Calculated properties

With PET-MAD, on structures that it relaxed and DFT didn't, we obtain for a (001) slab of YRh2Si2 in I4/mmm, No. 139 (remark: on the Y side of (001), next to Si and Y) a MLIP activation barrier E_a for H2 dissociation from the gas phase at MLIP-optimized geometries of 0.09 eV, an activation energy for H2* dissociation (ML potential energies and geometries) of 0.17 eV, a transition-state energy for H2 dissociation (MLIP energies and geometries) of 0.09 eV and a machine-learned force field (MLFF) energy of side-by-side H2 dissociation products at MLFF-optimized geometries of -0.46 eV.